First-principles data

Q: What does HSE06+D3 give for NbMo$_{2}$O$_{8}$F (space group Cc, no. 9)?
A: The cell volume per atom is 13 Å³/atom.

Q: What does r2SCAN+rVV10 give for the (110) surface of CuInTiS4 (space group P4122)?
A: The specific surface energy is 0.6 J/m².

Q: What does r2SCAN+U+rVV10 give for Ti2GeMo(PO4)6 (space group R3)?
A: The theoretical density is 3.19 g/cm³.

Q: What does derived from a search for surface states (r2SCAN) give for MgZnBe$_{2}$Te$_{4}$ (space group P2$_{1}$, no. 4) (remark: may differ on a face or cut of like energy)?
A: The fraction of the bulk semilocal band gap retained at the surface is 100 %.

Q: What does HSE06 give for ordered Ga$_{1.5}$Al$_{0.5}$O$_{3}$ (space group Cm, no. 8)?
A: The total magnetic moment per atom is 0.0 μB/atom.

Q: What does r2SCAN give for NiPtSi$_{2}$ (space group P2$_{1}$/m, no. 11)?
A: The E$_{f}$ is -0.6 eV/atom.

Task: estimate the r2SCAN result for LaY$_{35}$UMo$_{5}$O$_{72}$ (space group P1, no. 1).
Answer: theoretical density 5.45 g/cm³

Task: estimate the PBEsol result for the (104) surface of Sc3Cu5 (space group P4/mmm).
Answer: WF 3.8 eV